DFT results

a-InGaZnO4 surface at a coverage of 6.9 OH/nm², band of the O-H stretch of hydrogen-bonded OH bonded to Ga and In (one mode per cell) at the reacting site after the step O-H* + AlMe3 → O-AlMe2* + CH4, 1.2 nm² cell by r2SCAN+rVV10 (remark: such values missed their lab check in r2SCAN+rVV10; one small patch, and a learned potential made the glass; the product may have lower forms) => vibrational frequency in the harmonic approximation 3444 cm⁻¹, ν̃_harm with H replaced by ²H 2511 cm⁻¹
bare GaN(10-10), band of the antisymmetric C-H stretch of CH3 bonded to N (4 modes per cell) at the reacting site after the step SiMe3(NMe2) → SiMe3* + NMe2*, 1.0 nm² cell by r2SCAN+rVV10 (remark: the product may have lower forms) => ω_harm (intensity-weighted mean) 2977 cm⁻¹, anharmonic vibrational frequency in the Morse approximation 2839 cm⁻¹, ν̃_harm with H replaced by ²H 2204 cm⁻¹
zincblende gallium arsenide, (C(As)–Li(i)) defect complex, charge 0, C3v symmetry, local vibrational mode: the 2nd highest of 4, 2-fold degenerate by HSE06 at r2SCAN's lattice => vibrational wavenumber in the harmonic approximation using a cell with 64 sites and a single k point 545 cm⁻¹
α-cristobalite SiO2(101) surface with 4.9 single silanol groups per nm², band of the O-H stretch of OH bonded to Si (one mode per cell) at the reacting site after the step O-SiMe3* + BCl3 → O-BCl2* + SiMe3Cl (earlier: SiMe3(NMe2) binds at O-H and loses NMe2 as HNMe2), 1.6 nm² cell by rev-vdW-DF2 (remark: such values missed their lab check in r2SCAN+rVV10; the product may have lower forms) => vibrational frequency in the harmonic approximation 3676 cm⁻¹
bare Ir(111), band of the Ir-O stretch of O bonded to Ir and Ru (2 modes per cell) at the reacting site after the step RuO4 → RuO3* + O*, 1.0 nm² cell by r2SCAN+rVV10 (remark: such values missed their lab check in r2SCAN+rVV10; the product may have lower forms) => ω_harm (intensity-weighted mean) 481 cm⁻¹
hydroxylated α-Al2O3(0001) surface with 15.3 bridging OH groups per nm², band of the antisymmetric deformation of CH3 bonded to C (2 modes per cell) at the reacting site after the step O-H* + Ru(EtCp)2 → O-Ru(EtCp)* + EtCpH, 1.4 nm² cell by r2SCAN+rVV10 (remark: such values missed their lab check in r2SCAN+rVV10; the product may have lower forms) => ω_harm (intensity-weighted mean) 1499 cm⁻¹, ν̃_harm with H replaced by ²H 1079 cm⁻¹
2H-WS2 (space group P63/mmc), Cl on S's site next to interstitial H, 2H polytype, at the measured lattice, charge 0, Cs symmetry, local vibrational mode: the highest of 6, mainly a stretch of W-H by RPBE => vibrational frequency in the harmonic approximation 2267 cm⁻¹
Si3N4(0001) (β phase, clean surface), band of the rock of CH3 bonded to N (mixed with the rock of CH3 bonded to C; the 3rd highest in wavenumber of 3 such; 2 modes per cell) at the reacting site after the step Hf(NEtMe)4 → Hf(NEtMe)3* + NEtMe*, 1.5 nm² cell by GGA-PBEsol (remark: such values missed their lab check in r2SCAN+rVV10; the product may have lower forms) => ω_harm (intensity-weighted mean) 1021 cm⁻¹
MgO (magnesium oxide) (space group Fm-3m), (B(Mg)–Sc(Mg)) defect complex, charge +2, Cs symmetry, local vibrational mode: the 4th highest of 4 by r²SCAN (remark: its lab check passed, but had no case like this) => vibrational frequency in the harmonic approximation 758 cm⁻¹, harmonic vibrational frequency with the defect's ¹¹B replaced by ¹⁰B 779 cm⁻¹
bare Ru(0001) surface, band of the antisymmetric Ru-N stretch of N bonded to two C and two Ru (mixed with the skeletal bend at N bonded to two C and two Ru; one mode per cell) at the reacting site after the step NMe2* → MeN=CH2* + H* (earlier: NMe2 is adsorbed alone), 1.0 nm² cell by GGA-PBEsol (remark: such values missed their lab check in r2SCAN+rVV10; the product may have lower forms) => vibrational frequency in the harmonic approximation 384 cm⁻¹
bare monoclinic HfO2(-111), band of the rock of CH3 bonded to Si (the highest in wavenumber of 3 such; 3 modes per cell) at the reacting site after the step SiMe3Cl → SiMe3* + Cl*, 1.3 nm² cell by rev-vdW-DF2 (remark: such values missed their lab check in r2SCAN+rVV10; the product may have lower forms) => ω_harm (intensity-weighted mean) 837 cm⁻¹
rutile tin dioxide, (In(Sn)–N(O)) defect complex, charge +3, C1 symmetry, further mode above the host's phonon bands: the highest of 2, largest on an O with 1 In, 2 Sn and 1 O as neighbours by r²SCAN => vibrational frequency in the harmonic approximation 806 cm⁻¹
beta-Ga2O3 (space group C2/m), C on O's site next to Si on Ga's site, charge 0, at a 3-fold site of O and a 4-fold site of Ga, C1 symmetry, local vibrational mode: the 4th highest of 4 by r²SCAN (remark: its lab check passed, but had no case like this; may lie within the host's longitudinal optical band) => vibrational frequency in the harmonic approximation 837 cm⁻¹, harmonic wavenumber for ²⁸Si → ³⁰Si isotopic substitution at the Si atom of the defect 831 cm⁻¹, harmonic frequency with ¹³C substituted for ¹²C at the defect C atom 837 cm⁻¹
otherwise H-terminated Si(110), band of the Ge-Si stretch of SiH2 bonded to Cl and Ge (one mode per cell) at the reacting site after the step SiH2Cl2(g) → SiH2Cl* + Cl* (at two bonded surface atoms (bare Ge and bare Ge)), 1.3 nm² cell by r2SCAN+rVV10 (remark: the product may have lower forms; less sure, as it couples to atoms that were held) => vibrational frequency in the harmonic approximation 338 cm⁻¹, ν̃_harm with H replaced by ²H 326 cm⁻¹
bare W(110) surface, band of the Mo-Cl stretch of Cl bonded to Mo (one mode per cell) at the reacting site after the step MoO2Cl2 → MoO2Cl* + Cl*, 1.1 nm² cell by GGA-PBEsol (remark: such values missed their lab check in r2SCAN+rVV10; the product may have lower forms) => vibrational frequency in the harmonic approximation 380 cm⁻¹
bare (-111) surface of monoclinic ZrO2, band of the symmetric C-H stretch of CH3 bonded to N (one mode per cell) at the reacting site after the step SiMe3(NMe2) → SiMe3* + NMe2*, 1.3 nm² cell by r2SCAN+rVV10 (remark: such values missed their lab check in r2SCAN+rVV10; the product may have lower forms) => vibrational frequency in the harmonic approximation 2939 cm⁻¹, anharmonic vibrational frequency in the Morse approximation 2814 cm⁻¹, ν̃_harm with H replaced by ²H 2118 cm⁻¹